[BEEF-vdW on rev-vdW-DF2 geometries] clean copper (111) surface, ordered monolayer of the phosphonic acid C11H25O3P (R-PO(OH)2 → RPO3H* + ½ H2, R = undecyl), 1-molecule cell, 4.55 molecules/nm² (remark: this kind of calculation missed its lab check; such changes were mostly too negative): work function change upon coating = -0.88 eV